Calculated properties

Co(CH3CH(CH2)NC(CH3)NCH(CH3)CH3)(iPr-amd) adsorbed on Co(0001), iPr-amd: N,N'-diisopropylacetamidinate / rev-vdW-DF2 / net Bader charge on the adsorbate -1.04 e / work function change on adsorption (one adsorbate per 1.33 nm²) -2.06 eV / highest harmonic wavenumber of the adsorbate 3109 cm-1
SiH4 on a Si(100)-(2×1) slab whose dimers each hold one NH2 and one H, with all NH2 on the same side of the row, adsorbed as the whole molecule, 0.85 per square nanometre / r2SCAN+rVV10 / net Bader charge on the adsorbate -0.01 e / vacuum level shift on adsorption 0.02 eV
atomic H adsorbed on Ru(0001) precovered with 9.8 F per nm², 1.02 nm² cell / rev-vdW-DF2 / net Bader charge on the adsorbate -0.21 e / work function change on adsorption 0.02 eV / highest harmonic wavenumber of the adsorbate 1097 cm-1
trisilylamine adsorbed on α-quartz SiO2(0001) with 9.7 geminal silanols per nm², coverage 0.70 per nm², intact / r2SCAN+rVV10 / net Bader charge on the adsorbate 0.02 e / vacuum level shift on adsorption -0.03 eV
MoO(C2H4)Cl2 on the (110) surface of molybdenum / rev-vdW-DF2 / net Bader charge on the adsorbate -2.28 e / work function change on adsorption (one adsorbate per 1.12 nm²) -0.60 eV / highest harmonic wavenumber of the adsorbate 3005 cm-1
HCl* on Si-terminated tetragonal MoSi2(112) with Cl* preadsorbed at 3.2 nm⁻², A = 1.24 nm² / rev-vdW-DF2 / net Bader charge on the adsorbate 0.02 e / work function change on adsorption -0.10 eV / highest harmonic wavenumber of the adsorbate 2525 cm-1
cyclo-CH2CHCHCHCHCH adsorbed on Ir(211) / rev-vdW-DF2 / net Bader charge on the adsorbate -0.12 e / work function change on adsorption (one adsorbate per 1.09 nm²) -0.90 eV / highest harmonic wavenumber of the adsorbate 3073 cm-1
SiMe3Cl adsorbed on fluorinated bixbyite Y2O3(111), with 3.1 bridging F per nm², adsorbed as the whole molecule, 0.52 per square nanometre / r2SCAN+rVV10 (remark: at best metastable, as a reacted form is lower in r2SCAN+rVV10) / net Bader charge on the adsorbate -0.01 e / vacuum level shift on adsorption -0.52 eV
OH adsorbate on a clean wurtzite ZnO(10-10) slab, adsorbed as the whole molecule, 0.75 per square nanometre / r2SCAN+rVV10 (remark: a self-trapped state could be lower; the gap nearly closes, so it's sensitive to the cell and method) / net Bader charge on the adsorbate -0.65 e / vacuum level shift on adsorption 0.02 eV / magnitude of the adsorbate's Hirshfeld spin moment 0.00 μB
NH2 on 2×1-reconstructed Si0.5Ge0.5(100) with both atoms of each dimer capped by one H, adsorbed as the whole molecule, 0.82 per square nanometre / r2SCAN+rVV10 (remark: one random arrangement of the alloy; a bond of the surface opens) / net Bader charge on the adsorbate -0.80 e / vacuum level shift on adsorption -0.17 eV / magnitude of the adsorbate's Hirshfeld spin moment 0.07 μB
WCl5 adsorbed on bare cubic TaN(100), distorted, coverage 0.65 per nm², intact / r2SCAN+rVV10 (remark: the program warned about an electronic state; the thin slab distorts; the surface is metastable, as it has a lower form) / net Bader charge on the adsorbate -1.52 e / work function change on adsorption 1.39 eV / magnitude of the adsorbate's Hirshfeld spin moment 0.05 μB
CH3CCHC adsorbed on Sc/Si-terminated ScSi(010) (axes c < a < b) / rev-vdW-DF2 / net Bader charge on the adsorbate -2.21 e / work function change on adsorption (one adsorbate per 1.16 nm²) 0.30 eV / highest harmonic wavenumber of the adsorbate 2930 cm-1
CCCC adsorbate on the Al/Sc-terminated Al3Sc(111) facet / rev-vdW-DF2 / net Bader charge on the adsorbate -3.17 e / work function change on adsorption (one adsorbate per 1.16 nm²) 0.24 eV / highest harmonic wavenumber of the adsorbate 1763 cm-1
pyridine adsorbed on chlorinated monoclinic HfO2(-111), with 2.3 terminal Cl and 6.9 bridging Cl per nm², coverage 0.76 per nm², intact / r2SCAN+rVV10 / net Bader charge on the adsorbate 0.03 e / vacuum level shift on adsorption -0.71 eV
Ta(C2H5)Br4 on the Al-terminated (110) surface of Al3Ta / rev-vdW-DF2 / net Bader charge on the adsorbate -1.66 e / work function change on adsorption (one adsorbate per 1.4 nm²) 0.43 eV / highest harmonic wavenumber of the adsorbate 2995 cm-1
Al(Me-amd) adsorbed on Al-terminated θ-CuAl2(001) precovered with 10.9 Al per nm², 1.46 nm² cell, Me-amd: N,N'-dimethylacetamidinate / rev-vdW-DF2 (remark: the surface itself rearranges) / net Bader charge on the adsorbate -0.21 e / work function change on adsorption -1.14 eV / highest harmonic wavenumber of the adsorbate 3070 cm-1